Computed values

Calculations on a free-standing (100) slab of tetragonal (P42/nmc) HfO2 with 8 cation layers (indexed on a 3.6 × 3.6 × 5.2 Å cell, 2×1 cell, bare) with r2SCAN+rVV10 (remark: not checked against measurements; the film left that phase as it relaxed, and what it became depends on the search) yield an ECoN in cation layer 1 from the surface (mean of both sides) of 5.6, an ECoN in cation layer 2 from the surface (mean of both sides) of 6.6, an ECoN in cation layer 3 from the surface (mean of both sides) of 6.3 and an ECoN in cation layer 4 from the surface (mean of both sides) of 6.4.
Calculations on a free-standing (100) slab of antipolar orthorhombic (Pbca) ZrO2 with 6 cation layers (indexed on a 10.1 × 5.3 × 5.1 Å cell, 2×1 cell, bare) with r2SCAN+rVV10 (remark: not checked against measurements) yield an ECoN in cation layer 1 from the surface (mean of both sides) of 5.1, an ECoN in cation layer 2 from the surface (mean of both sides) of 6.5 and an ECoN in cation layer 3 from the surface (mean of both sides) of 6.8.